{"compound": "PbZr0.5Ti0.5O3(001) thin-film capacitor (polar tetragonal P4mm phase) with O-terminated IrO2(101) electrodes at zero bias (short circuit)", "system": "11 cation planes thick, ending in PbO, ordered alloy, rutile IrO2 strained to fit the film, single domain, at the interface that the polarization points away from", "method": "r2SCAN+rVV10", "remark": "not checked against measurements; the electrode is strained by up to 5.9%; an interface reacted; the film reconstructed here", "number of contacts per unit area between film Pb and electrode Ir atoms [per nm²]": 9.4, "minimum d(Pb–Ir) across the interface (film Pb, electrode Ir) [angstrom]": 2.83, "average Pb(film)–Ir(electrode) contact distance [angstrom]": 3.20}